tetragonal ZrSnGe2 in No. 115
functional: DFT (PBE)
average vF: 3.487 10⁵ m/s

simple cubic elemental silicon
functional: r2SCAN meta-GGA
remark: doubtful
average vF: 13.83 10⁵ m/s

tetragonal VSnGe2 in No. 115
functional: DFT (PBEsol)
remark: doubtful
average vF: 2.331 10⁵ m/s

cubic AlAgRuW in No. 216, with the lattice vectors of TaRuAgAl
functional: DFT (PBEsol)
average vF: 2.867 10⁵ m/s

cubic arsenic (As) in No. 221
functional: PBE+D3(BJ)
average vF: 16.34 10⁵ m/s

cubic iron platinum (FePt) in No. 221
functional: DFT (PBEsol)
remark: not the ground state
average vF: 3.081 10⁵ m/s
spin polarization near EF: -82.32 %
maximum atom-resolved spin moment: 2.961 μ_B
experiment: FePt (CuAuI type, P4/mmm): ordered moment = 2.8 μB (for Fe, 300 K, atomically ordered)

orthorhombic Ni2MoW in No. 25, +1.6% (100) biaxial strain
functional: DFT-LDA
remark: doubtful
average vF: 3.272 10⁵ m/s

delafossite copper scandium oxide in No. 166, P = 6 GPa
functional: DFT (PBE)
remark: doubtful
average vF: 1.641 10⁵ m/s

orthorhombic MoWN2 in No. 25, [100] axis strained uniaxially by +1%
functional: DFT-LDA
average vF: 5.195 10⁵ m/s

tetragonal Bi2GaTl in No. 123, [100] axis strained uniaxially by -0.8%
functional: DFT (PBEsol)
remark: doubtful
average vF: 6.332 10⁵ m/s

AuGaO2 in P4mm
functional: PBE+D3(BJ)
average vF: 2.212 10⁵ m/s

δ-tungsten mononitride, +3% (0001) biaxial strain
functional: DFT-LDA
average vF: 6.955 10⁵ m/s
strain-induced change in total energy: 36.35 meV per atom
half-trace of the in-plane stress tensor (compression negative): 19.23 GPa

trigonal InAuTe2 in No. 156
functional: r2SCAN meta-GGA
remark: doubtful
average vF: 3.313 10⁵ m/s

SbBP2 in P3m1, on the lattice of AlBP2
functional: DFT (PBEsol)
remark: doubtful
average vF: 5.753 10⁵ m/s

trigonal Al2Ni in No. 164, +1.5% (0001) biaxial strain
functional: DFT (PBEsol)
remark: doubtful
average vF: 5.798 10⁵ m/s

Heusler Co2FeGe in No. 225, P = 2.5 GPa
functional: DFT (PBE)
average vF: 2.783 10⁵ m/s
maximum atom-resolved spin moment: 2.827 μ_B